{"compound": "TiGe2TeF6", "space_group": "P1", "system": "no spin", "method": "r2SCAN+D4", "volume [Å³ per atom]": 18.7}
{"compound": "orthorhombic GaKGe2O6", "space_group": "C2221", "method": "r²SCAN", "calculated band gap [eV]": 3.97}